Computed values

Crystal	Space group	Case	Method	Remark	Change in relaxed cleavage energy per gold atom (energy of segregation from the crystal to the cleaved surface, negative means embrittlement) [eV]	Change in relaxed work of separation ΔW<sub>sep</sub>/W<sub>sep</sub>,0 relative to the pure crystal [%]
Cu	Fm-3m	cleavage through a sheet of Au on Cu sites in the (111) plane, 4.52 Au per nm² or 1 per 4 primitive cells of the plane, neutral cell, cut between atomic planes 2.06 Å apart	RPBE on rescaled r2SCAN geometries	the same calculation in r2SCAN missed its lab check	-0.49	-15.3